- Pd_4 cluster on a 1T-HfS2 monolayer, lowest flat-lying form: r2SCAN+rVV10 closest Pd···Pd contact within the cluster 2.79 Å, shortest adsorbate–S(surface) distance 2.33 Å, Σq_Bader over the cluster atoms 0.06 e, net spin magnetisation of the cluster by Hirshfeld partitioning 0.0 Bohr magnetons, cluster/support interaction energy with the isolated cluster kept at its adsorbed geometry (positive for attraction) 9.85 eV
- Pd_5 on clean GaAs(110), lowest heaped or upright form: r2SCAN+rVV10 (remark: an atom lies within the surface) closest Pd···Pd contact within the cluster 2.69 Å, shortest adsorbate–As(surface) distance 2.33 Å, Σq_Bader over the cluster atoms -1.15 e, net spin magnetisation of the cluster by Hirshfeld partitioning 0.0 Bohr magnetons, cluster/support interaction energy with the isolated cluster kept at its adsorbed geometry (positive for attraction) 12.48 eV
- a 6-atom Pd cluster on W(110), with half a layer of O in threefold hollows (2×1), lowest heaped or upright form: r2SCAN+rVV10 closest Pd···Pd contact within the cluster 2.56 Å, shortest adsorbate–O(surface) distance 2.06 Å, Σq_Bader over the cluster atoms -1.10 e, net spin magnetisation of the cluster by Hirshfeld partitioning 0.7 Bohr magnetons, cluster/support interaction energy with the isolated cluster kept at its adsorbed geometry (positive for attraction) 13.28 eV
- adsorbed Pd cluster of size n = 2 on Ti(0001), lowest flat-lying form: PBEsol (remark: the program warned about an electronic state; the slab's magnetism may be an artefact) closest Pd···Pd contact within the cluster 2.90 Å, shortest adsorbate–Ti(surface) distance 2.46 Å, net spin magnetisation of the cluster by Hirshfeld partitioning 0.0 Bohr magnetons, cluster/support interaction energy with the isolated cluster kept at its adsorbed geometry (positive for attraction) 9.84 eV